DFT results

* orthorhombic Hg<sub>2</sub>V<sub>2</sub>O<sub>7</sub> (space group No. 62): r2SCAN meta-GGA formation energy per atom -1.76 eV per atom
* orthorhombic Sc<sub>6</sub>Cu<sub>2</sub>In (space group No. 71): r2SCAN meta-GGA formation energy per atom -0.27 eV per atom
* CaPuGe2O7 (space group C2): r2SCAN meta-GGA formation energy per atom -2.58 eV per atom
* triclinic C<sub>12</sub>H<sub>19</sub>Ga (space group No. 2): r2SCAN+rVV10 formation energy per atom -0.09 eV per atom
* monoclinic Sr<sub>2</sub>NiGa<sub>2</sub> (space group No. 12): r2SCAN meta-GGA formation energy per atom -0.37 eV per atom
* orthorhombic MoNi<sub>3</sub>P<sub>2</sub> (space group No. 26): r2SCAN meta-GGA formation energy per atom -0.56 eV per atom
* Sc4CuAuC2 (space group P-6m2): r2SCAN meta-GGA formation energy per atom -0.52 eV per atom
* monoclinic C<sub>15</sub>H<sub>17</sub>NO<sub>3</sub> (space group No. 4): r2SCAN+rVV10 formation energy per atom -0.13 eV per atom
* monoclinic Na<sub>2</sub>Ca<sub>3</sub>PaTe<sub>6</sub> (space group No. 12): r2SCAN+rVV10 formation energy per atom -1.54 eV per atom
* monoclinic YI<sub>4</sub> (space group No. 12): r2SCAN+rVV10 formation energy per atom -1.23 eV per atom
* trigonal KRhZnH<sub>6</sub> (space group No. 149): r2SCAN meta-GGA formation energy per atom -0.24 eV per atom
* monoclinic RbEu(SeO<sub>4</sub>)<sub>2</sub> (space group No. 12): r2SCAN meta-GGA formation energy per atom -1.53 eV per atom